{"formula": "ordered NbCoSi0.5Ge0.5", "sg": "P-4m2", "xc": "OFR2", "effective mass of electrons [m₀]": 0.25}